DFT results

PBEsol run on TiPdSi (P-62m) finished: ΔHf = -0.89 eV per atom